Computed values

RuGe2 (No. 12) (ε_[100] = -1%, uniaxial) was studied in PET-MAD-S 1.6 (machine-learned potential) (remark: without LO-TO splitting), where its maximum zone-center phonon frequency (no LO-TO splitting) equals 321 cm^-1.
Heusler MnCo2Si (Fm-3m) (+0.5% biaxial strain in the (001) plane) was studied in r2SCAN, where its density equals 7.627 g/cm3, its mean NN distance equals 2.422 Å, its shortest Mn–neighbor distance in the first coordination shell equals 2.422 Å, its maximum distance from Mn to its first-shell neighbors equals 2.422 Å and its strain along the (001) plane normal equals -0.528 %.
Within PBEsol, RbBeP (P-6m2) is found to have a mean atomic volume of 21.8 Å³ per atom.
Within r2SCAN, Mo2WAl (Fm-3m) is found to have a theoretical electronic band gap of 0.00 eV.
IrPtCu6 (P4/mmm) was studied in r2SCAN, where its intrinsic resistivity at 300 K equals 8.2 uOhm cm.
PdPtHf2 (No. 65) was studied in vdW-DF-cx, where its density of states within about 0.2 eV of the Fermi energy equals 0.897 states/eV per atom and its average Fermi velocity equals 5.258 10⁵ m/s.
Hf2OS (P63/mmc) was studied in LDA (remark: doubtful: it includes the strain energy of another functional's geometry), where its E_form equals -2.13 eV/atom.
Within rVV10, W4S5Se3 (No. 156) (at p = 1.5 GPa) is found to have a lowest Γ-point phonon frequency excluding acoustic modes (imaginary reported as negative) of 18.50 cm^-1.